DFT results

crystal & space group & method & magnetic moment [Bohr magnetons per atom] \\
\hline
monoclinic CsPbAsO$_4$ & C2, no. 5 & r²SCAN & 0.00 \\
orthorhombic NiSeS & Pmn2$_1$, no. 31 & r²SCAN & 0.00 \\
TlBa2TaO6 & C2/m & r²SCAN & 0.00 \\
monoclinic K$_3$Pd$_2$AuH$_7$ & P2/m, no. 10 & r²SCAN+rVV10 & 0.00 \\
orthorhombic FeGeSe$_2$ & Aem2, no. 39 & r²SCAN & 0.00 \\
tetragonal AcNiGe$_2$Si & I4mm, no. 107 & r²SCAN & 0.00 \\
hexagonal Mg$_3$ZnAl$_3$Si$_2$ & P$\bar{6}$2m, no. 189 & r²SCAN & 0.00 \\
rhombohedral Na$_2$PbSn & R3m, no. 160 & r²SCAN+rVV10 & 0.00 \\
Sb4Br3 & P-1 & r²SCAN+D4 & 0.00 \\
hexagonal ReRh & P$\bar{6}$m2, no. 187 & r²SCAN & 0.00 \\
hexagonal NaPbLaCl$_6$ & P$\bar{6}$, no. 174 & r²SCAN+rVV10 & 0.00 \\
AgBiSeCl2 & Cmcm & r²SCAN+rVV10 & 0.00 \\
orthorhombic Ti$_2$O$_3$F & Pnnm, no. 58 & r²SCAN+rVV10 & 0.00 \\
Cs2LiAlSb2 & Ibam & r²SCAN+rVV10 & 0.00 \\
TlCaBr3 & Cmcm & r²SCAN+rVV10 & 0.00 \\
K2LiBP2 & Immm & r²SCAN+rVV10 & 0.00 \\